Simulation summary

Si–O bond cleavage in SiF3-OSiF3 (a cluster model of SiO2) by F⁻ in aqueous solution, 3 additional explicit H₂O, etchant at 1 mol L⁻¹, associative reaction path | LC-ωPBE-D3(BJ)/SMD//B3LYP-D4 (remark: this method missed its lab check) | effective activation Gibbs energy at 25 °C (maximum rise above the lowest preceding minimum, reactants included) 40.4 kJ mol⁻¹ | log10(k_Eyring/s⁻¹) per bond at 25 °C with 1 mol/L etchant 5.7
Si-Si bond cleavage by aqueous HF2⁻ in the Si(OSiH3)(SiH3)2-SiH3 cluster model of silicon beneath its native oxide, microsolvated by 3 extra waters, 1 mol/L etchant, direct reaction without forming an adduct, not the most favorable path found | r2SCAN-D4/SMD//B3LYP-D4 (remark: this method missed its lab check) | effective activation Gibbs energy at 25 °C (maximum rise above the lowest preceding minimum, reactants included) 105.8 kJ mol⁻¹
the aqueous cleavage of the Si-Si bond of Si(OH)3-SiH3 (a cluster model of silicon) by OH⁻ with N(CH3)4⁺, 3 further explicit waters, etchant at 1 mol/L, its parts already together, associative path | PBE0-D3(BJ)/SMD//B3LYP-D4 (remark: this method missed its lab check) | effective activation Gibbs energy at 25 °C (maximum rise above the lowest preceding minimum, reactants included) 58.1 kJ mol⁻¹ | lg(k/s⁻¹) per bond from Eyring theory at 25 °C and c(preassociated etchant) = 1 mol/L 2.6
HF2⁻-mediated In–O bond breaking with NH4⁺ participation in the In2O3 model compound In(OH)2(H2O)-OIn(OH)2(H2O) in water, 3 additional explicit water molecules, 1 M pre-associated etchant, alternative to the lowest pathway found, incoming group binds to the metal first | ωB97M-V/C-PCM//B3LYP-D4 (remark: this method missed its lab check; the metal has fewer neighbors than in many solids, so may react far more easily than its film; the metal may hold too few waters; ωB97M-V's barriers on metals are below measured ones; forms with a further bridge, which can be much lower, were left out) | effective activation Gibbs energy at 25 °C (maximum rise above the lowest preceding minimum, reactants included) 63.2 kJ mol⁻¹
aqueous cleavage of the Si-Si bond of SiH2(OH)-SiH2CH3 (a cluster model of carbon-doped silicon) by HF2⁻, 3 additional explicit H₂O, etchant at 1 mol L⁻¹, associative reaction path | LC-ωPBE-D3(BJ)/SMD//B3LYP-D4 (remark: this method missed its lab check) | effective activation Gibbs energy at 25 °C (maximum rise above the lowest preceding minimum, reactants included) 110.4 kJ mol⁻¹ | log10(k_Eyring/s⁻¹) per bond at 25 °C with 1 mol/L etchant -6.5
hydrolytic cleavage of the silicon–nitrogen bond of the SiCN model compound Si(CH3)2(NH2)-NHSiH3 facilitated by aqueous H3PO4, 3 additional explicit water molecules, 1 M etchant, associative pathway, not the lowest path found | ωB97M-V/SMD//B3LYP-D4 (remark: this method missed its lab check; ωB97M-V's Si-N barriers are far below those from measured etch rates) | effective activation Gibbs energy at 25 °C (maximum rise above the lowest preceding minimum, reactants included) 46.0 kJ mol⁻¹
reaction of NH2O⁻(aq) with the low-k SiOCH model cluster Si(OSiH3)2(CH3)-OSiH3 that cleaves the Si–O bond, 3 additional explicit H₂O, etchant at 1 mol L⁻¹, associative reaction path | ωB97M-V/C-PCM//B3LYP-D4 (remark: this method missed its lab check) | effective activation Gibbs energy at 25 °C (maximum rise above the lowest preceding minimum, reactants included) 47.1 kJ mol⁻¹ | log10(k_Eyring/s⁻¹) per bond at 25 °C with 1 mol/L etchant 4.5
the aqueous cleavage of the Zr-O bond of Zr(OH)3-OZr(OH)3 (a cluster model of ZrO2) by H2O2 (keeping its O-O bond), 3 further explicit waters, etchant at 1 mol/L, a path on which the metal first binds the new group | PBE0-D3(BJ)/SMD//B3LYP-D4 (remark: this method missed its lab check; the metal has fewer neighbors than in many solids, so may react far more easily than its film; the metal may hold too few waters; ωB97M-V's barriers on metals are below measured ones; forms with a further bridge, which can be much lower, were left out) | effective activation Gibbs energy at 25 °C (maximum rise above the lowest preceding minimum, reactants included) 60.9 kJ mol⁻¹ | log10(k_Eyring/s⁻¹) per bond at 25 °C with 1 mol/L etchant 2.1
cleavage of the Si-N bond in Si(NHSiH3)2(OH)-NHSiH3 (Si3N4 cluster model) by aqueous HF in the presence of H3PO4, 3 additional explicit water molecules, 1 M preassociated etchant, alternative associative pathway, not the lowest path found | r2SCAN-D4/SMD//B3LYP-D4 (remark: this method missed its lab check; ωB97M-V's Si-N barriers are far below those from measured etch rates) | effective activation Gibbs energy at 25 °C (maximum rise above the lowest preceding minimum, reactants included) 40.0 kJ mol⁻¹
the aqueous cleavage of the Si-O bond of Si(OSiH3)2F-OSiH3 (a cluster model of SiO2) by NH2O⁻, 3 further explicit waters, etchant at 1 mol/L, an alternative to the lowest path found, associative path | ωB97M-V/C-PCM//B3LYP-D4 (remark: this method missed its lab check) | effective activation Gibbs energy at 25 °C (maximum rise above the lowest preceding minimum, reactants included) 66.4 kJ mol⁻¹
Ge(OH)3-NH2 + H2O2 reaction (aq, Ge–N cleavage, O–O retained, cluster model of oxidized Ge nitride surface), 3 additional explicit H₂O, etchant at 1 mol L⁻¹, associative reaction path | ωB97M-V/SMD//B3LYP-D4 (remark: this method missed its lab check) | effective activation Gibbs energy at 25 °C (maximum rise above the lowest preceding minimum, reactants included) 51.9 kJ mol⁻¹ | log10(k_Eyring/s⁻¹) per bond at 25 °C with 1 mol/L etchant 3.7 | log_10 of the second-order transition-state theory rate constant per bond in M⁻¹ s⁻¹ (25 °C, dilute limit) 3.7
the aqueous cleavage of the Si-O bond of Si(CH3)(OH)2-OSiH3 (a cluster model of a low-k organosilicate) by HF with H3O⁺, 3 further explicit waters, etchant at 1 mol/L, its parts already together, associative path | ωB97M-V/C-PCM//B3LYP-D4 (remark: this method missed its lab check) | effective activation Gibbs energy at 25 °C (maximum rise above the lowest preceding minimum, reactants included) 60.5 kJ mol⁻¹ | lg(k/s⁻¹) per bond from Eyring theory at 25 °C and c(preassociated etchant) = 1 mol/L 2.2